First-principles data

gaseous AlI3⁻, doublet, anion of: aluminium triiodide
functional: ωB97X-D3(BJ)
distance between the central Al atom and a coordinating I atom: 2.567 angstrom
min ∠I-Al-I: 107 °
maximum bond angle θ(I-Al-I): 108 °